Simulation summary

r2SCAN ΔSCF on r2SCAN+rVV10 geometries run on α-quartz SiO2(10-10) with 7.6 vicinal OH/nm², C atom (in C5H16NSi, which has no bond to the surface; bonded to 3 H and Si; C-Si 1.86 Å) of reacted SiMe3(NMe2) (turned into C5H16NSi (with H from the slab, with no bond to the surface)), areal coverage of 0.76 per square nanometer (remark: not checked against measurements; other products may be lower) finished: core-level C 1s binding-energy shift (relative to C bonded to 3 H and Si in gaseous SiMe3(NMe2)) = 1.33 eV, initial-state part of the C 1s shift (relative to C bonded to 3 H and Si in gaseous SiMe3(NMe2)) = 1.88 eV, final-state (screening) part of the C 1s shift (relative to C bonded to 3 H and Si in gaseous SiMe3(NMe2)) = -0.55 eV
r2SCAN+rVV10 on rescaled r2SCAN geometries run on platinum (Fm-3m), vacancy-trapped sulfur, S in 8-fold Pt coordination (remark: not checked against measurements; run without spin, though r2SCAN would give the crystal moments; the small cell strains the interstitial, raising its energy) finished: binding energy of interstitial S to the vacancy (positive if they attract, without zero-point energy) = 2.13 eV, binding energy of interstitial S to the vacancy (positive if they attract, with zero-point energy from r2SCAN) = 2.18 eV
HSE06 run on complex of one oxygen vacancy and 2 hydrogen atoms near the interface of orthorhombic-phase Hf0.5Zr0.5O2(100) on amorphous SiO2, located 5.9 Å inside the orthorhombic Hf0.5Zr0.5O2 layer from interface 1 (remark: one site in one model; a broken-symmetry spin state; this method missed its lab check) finished: transition level above valence band of orthorhombic Hf0.5Zr0.5O2 (-1/-2) = 5.32 eV, transition level above valence band of orthorhombic Hf0.5Zr0.5O2 (-2/-3) = 5.40 eV
harmonic transition-state theory on r2SCAN+rVV10//rev-vdW-DF2 run on reaction SiO* → O* + Si* on Si-terminated Mo3Si(110) precovered with 11.8 O per nm², 1.35 nm² of surface per periodic cell (remark: the same calculation in rev-vdW-DF2 missed its lab check on clean surfaces' barriers; the surface itself rearranges; the layer rearranges into a higher form than its reference, and a lower one may exist; the layer has a lower arrangement that the search missed; the barrier may be too high, as the path starts above the reactants' lowest state; the saddle has no imaginary mode on a rigid slab) finished: log10 of the forward rate constant in s⁻¹ (200 °C) = -0.5, log10 of the forward rate constant in s⁻¹ (300 °C) = 1.8, log10 of the forward rate constant in s⁻¹ (400 °C) = 3.5
r2SCAN run on amorphous Ga-Zn-O with Ga:Zn = 5:1, O atom (bonded to 3 Ga; 2.85 Å from the defect) at an O vacancy holding two H (charge +2; as one H on metal and a hydroxyl; the missing O was bonded to 3 Ga; nearest metals Ga at 1.8 Å, Ga at 1.8 Å, Ga at 2.5 Å, Ga at 3.3 Å and Ga at 3.4 Å) (remark: such values missed their lab check; a learned potential made the glass) finished: quadrupole coupling C_Q of ¹⁷O = 4.41 MHz, field-gradient asymmetry η = 0.73
r2SCAN with half a core hole run on amorphous In-Zn-O with In:Zn = 5:1, O atom (neighbours In at 2.08 Å (which has 5 O), In at 2.09 Å (5 O), Zn at 2.18 Å (5 O), In at 2.38 Å (5 O); 1.88 Å from the defect) at an O vacancy (charge +2; the missing O was bonded to 2 In and 1 Zn; nearest metals Zn at 2.3 Å, In at 2.3 Å, In at 2.5 Å, Zn at 3.0 Å and Zn at 3.1 Å), broadening of 1 eV, energy axis shifted so the ZnO peak matches experiment (remark: not checked against measurements; a learned potential made the glass) finished: peak cross-section of the O K-edge absorption (1st of 3 peaks) = 1.29 Mb, peak cross-section of the O K-edge absorption (2nd of 3 peaks) = 0.77 Mb, peak cross-section of the O K-edge absorption (3rd of 3 peaks) = 0.62 Mb
PBEsol run on Al5Mo (R-3c), defect formed when C substituted on the Mo site rearranges (remark: not checked against measurements; a host atom left its site as it relaxed) finished: formation energy relative to that of C's most stable site (extreme Al-rich limit, where a native defect costs no energy) = 0.00 eV, formation energy relative to that of C's most stable site (extreme Mo-rich limit, where a native defect costs no energy) = 2.37 eV, formation energy relative to that of C's most stable site (chemical potentials midway between their two extremes) = 1.09 eV
optB88-vdW//rev-vdW-DF2 run on dissociation of W(CH3)6* into W(CH2)(CH3)5* and H* on the Si-terminated (112) surface of tetragonal WSi2 precovered with 7.2 H atoms/nm², 1.24 nm² of surface per periodic cell (remark: the same calculation in rev-vdW-DF2 missed its lab check on clean surfaces' barriers; only an estimate, as no saddle converged) finished: activation barrier from the adsorbed reactant = 0.83 eV
HISS run on sapphire (alumina), sodium at the aluminum position (NaAl), μ_tot(q = -1) = 1 μB, μ_tot(q = -2) = 0 μB (remark: the carrier changes its orbital on the way; from an extrapolated curve; such barriers missed their lab check, and real ones can be far lower) finished: classical capture barrier from the configuration-coordinate curves (hole capture at charge -2) = 0.04 eV
r2SCAN+rVV10 run on a-Si:H with 10 at.% H (H12Si108 model), reaction Si-H + NH3 → Si-NH2 + H2 of one molecule with one Si-H bond, one bond of length 1.51 Å picked for a low product, attacked Si linked to 1 H and 3 Si, leaving H linked to 1 Si (remark: a learned potential made the glass; some cells of the glass have a lower form; the highest of 2 saddles) finished: zero-point correction to the transition-state energy (relative to the free gas and the empty glass) = -0.07 eV
optB88-vdW//rev-vdW-DF2 run on CH2CHC adsorbed on Si-terminated Mo5Si3(110) (remark: the same calculation in rev-vdW-DF2 missed its lab check) finished: formation energy (against CH4(g) and H2(g)) = 2.90 eV
rev-vdW-DF2 run on surface reaction SiFN(CH3)2_ads → SiN(CH3)2_ads + F_ads on Ti5Si3(0001), Si/Ti termination (remark: not checked against measurements; the program warned about an electronic state) finished: reaction energy (each species adsorbed separately) = -0.72 eV